Computed values

Task: estimate the MACE-MPA-0 (machine-learned potential) result for orthorhombic GeSi2O6 (C222) (+0.5% uniaxial strain parallel to [100]).
Answer: cell volume per atom 14.9 Å³/atom

Task: estimate the PBEsol result for Cu2InAlTe4 (I-4).
Answer: cell volume per atom 28.2 Å³/atom